Computed values

## CsBC7 (Amm2), P substituting for C (site 2 of 5), 14.3% P
DFT-PBEsol results
lattice constant b: 5.331 Å
lattice constant c: 9.261 Å
mean distance from the doped site to its 3 nearest neighbours: 1.700 Å
change in volume per atom: 12.71 %

## YSc4N5 (C2/m)
DFT-PBE results
remark: doubtful: it includes the strain energy of another functional's geometry
formation energy: -1.91 eV/atom

## GaAlN2 (C222), neutral N interstitial, under -1.5% of biaxial strain in the (110) plane ({100} on the underlying cubic axes), 32-atom cell, from the pure elements
DFT-PBEsol results
formation energy: 4.93 eV

## Sn2SiGeO8 (Pm)
DFT-PBE results
mean distance from Si to its 6 nearest neighbours: 1.862 Å
mean distance from Ge to its 6 nearest neighbours: 1.943 Å

## Te2GeO6(010) (P21/c), 13.8 Å thick layer
SevenNet-l3i5 (machine-learned potential) results
surface energy: 0.68 J/m2

## TaNb5O9Se3 (P31m)
PBE+D3(BJ) results
density: 6.688 g/cm³
mean distance to the nearest neighbour: 2.151 Å
lattice constant a: 5.294 Å
lattice constant c: 10.50 Å
mean distance from Ta to its 3 nearest neighbours: 1.967 Å
mean distance from Nb to its 3 nearest neighbours: 2.112 Å

## half-Heusler MgCuSn(110), 4.4 Å thick layer
DFT-PBE results
mean distance to the nearest neighbour: 2.633 Å
distance between the film's outermost nuclei: 2.203 Å
shortest distance between two atoms: 2.618 Å

## chalcopyrite copper aluminum sulfide
HSEsol results
calculated band gap: 2.92 eV
measured: band gap 3.45 eV

## CaIn2(11-20) (P63/mmc), 7.3 Å thick layer
DFT-PBEsol results
surface energy: 0.82 J/m2

## In2NS (R-3m), neutral vacancy on the N sublattice, 28-atom supercell
DFT-PBE results
mean outward shift of the defect site's first shell of neighbours: -0.054 Å
largest shift of a host atom: 0.207 Å

## HfZrC2 (P4/mmm)
DFT-r2SCAN results
density of states within about 0.4 eV of the Fermi level: 0.136 states/eV per atom

## ZrHfO4 (Pmmn)
DFT-r2SCAN results
volume: 11.1 Å³/atom